{"compound": "SnAt2", "space_group": "P63mc, hexagonal", "method": "rVV10", "frequency of the lowest Γ-point optical mode (negative values denote imaginary frequencies) [1/cm]": 16.48}
{"compound": "Mn5Fe2Ni3", "space_group": "Cmmm", "method": "DFT-PBEsol", "frequency of the lowest Γ-point optical mode (negative values denote imaginary frequencies) [1/cm]": 83.79}
{"compound": "Pt5Al", "space_group": "P4/mmm, tetragonal", "method": "PET-OMat-S (machine-learned potential)", "frequency of the lowest Γ-point optical mode (negative values denote imaginary frequencies) [1/cm]": 50.61}
{"compound": "In2GaP2Sb", "space_group": "Cm, monoclinic", "method": "DFT-PBEsol", "frequency of the lowest Γ-point optical mode (negative values denote imaginary frequencies) [1/cm]": 45.36}
{"compound": "MgSn2As2", "space_group": "R-3m, rhombohedral", "method": "DFT-PBEsol", "frequency of the lowest Γ-point optical mode (negative values denote imaginary frequencies) [1/cm]": 67.64}
{"compound": "Cd2Zn3S3Se2", "space_group": "Imm2, orthorhombic", "method": "Stillinger-Weber (force field)", "frequency of the lowest Γ-point optical mode (negative values denote imaginary frequencies) [1/cm]": 54.68}
{"compound": "Ti5Co7", "space_group": "P-3m1, trigonal", "method": "DFT (r2SCAN)", "remark": "doubtful", "frequency of the lowest Γ-point optical mode (negative values denote imaginary frequencies) [1/cm]": 78.26}
{"compound": "PdGaF6", "space_group": "P-1, triclinic", "method": "PET-MAD-S 1.6 (machine-learned potential)", "frequency of the lowest Γ-point optical mode (negative values denote imaginary frequencies) [1/cm]": 137.8}
{"compound": "Sc3Ru2Co", "space_group": "Cmmm, orthorhombic", "method": "SevenNet-0 (machine-learned potential)", "frequency of the lowest Γ-point optical mode (negative values denote imaginary frequencies) [1/cm]": 56.52}
{"compound": "Nb2WMoC4", "space_group": "P3m1, trigonal", "method": "PET-OMat-S (machine-learned potential)", "frequency of the lowest Γ-point optical mode (negative values denote imaginary frequencies) [1/cm]": 101.0}
{"compound": "Li2NbO3", "space_group": "C2/m, monoclinic", "method": "SevenNet-0 (machine-learned potential)", "frequency of the lowest Γ-point optical mode (negative values denote imaginary frequencies) [1/cm]": 100.6}
{"compound": "Ca3NiAl3Si2", "space_group": "P-62m, hexagonal", "method": "DFT-PBEsol", "frequency of the lowest Γ-point optical mode (negative values denote imaginary frequencies) [1/cm]": 134.3}
{"compound": "TiVN", "space_group": "P3m1, trigonal", "method": "DFT (r2SCAN)", "frequency of the lowest Γ-point optical mode (negative values denote imaginary frequencies) [1/cm]": 199.8}
{"compound": "Sc3RhNi2Sn3", "space_group": "P-62m, hexagonal", "method": "DFT-PBEsol", "frequency of the lowest Γ-point optical mode (negative values denote imaginary frequencies) [1/cm]": 87.21}
{"compound": "CaHfV2O8", "space_group": "I-4m2", "method": "PET-OMAD-S (machine-learned potential)", "frequency of the lowest Γ-point optical mode (negative values denote imaginary frequencies) [1/cm]": 89.46}
{"compound": "SrPdTe", "space_group": "I41md, tetragonal", "method": "PET-OMAD-S (machine-learned potential)", "frequency of the lowest Γ-point optical mode (negative values denote imaginary frequencies) [1/cm]": 48.18}